First-principles data

With PBE0, we obtain for monoclinic dimagnesium diborate a calculated band gap of 7.97 eV.

Calculations on CrMoO4 in Cmmm, No. 65 with HSE06 yield a calculated band gap of 1.67 eV.